When Mg8CuAg7Sb8 (2 1 0) (F-43m, No. 216) is calculated with r²SCAN+rVV10, the surface formation energy is 0.87 J m⁻².

When RaSn3 (P63/mmc, No. 194) is calculated with r2SCAN, the G-modulus is 14 GPa and the elastic modulus (E) is 38 GPa.

We ran r2SCAN on Sc5O6 (1 3 1) (C2/m, No. 12) and found that its surface formation energy is 1.15 J m⁻².

We ran r²SCAN+U on FeIn3O6 (Ia-3, No. 206) and found that its compression modulus is 174 GPa.